Computed values

Formula & Case & Functional & Remark & S–C separation at the saddle point for the bond that breaks [Å] & Lower bound on ν$_{imag}$ of the transition state [cm^-1] & Zero-point vibrational energy correction to the reaction barrier [eV] \\
\hline
bare (110) face of tungsten & reaction C3H4F3S* → C3H4F3* + S* at a full inhibitor layer of CF3C2H4SH (bound by CF3C2H4SH → C3H4SF3* + ½ H2; 6.1 per nm²), surface cell area 1.48 nm² & r2SCAN+rVV10 & the top and products are at different molecules of the layer & 2.37 & 199 & -0.06 \\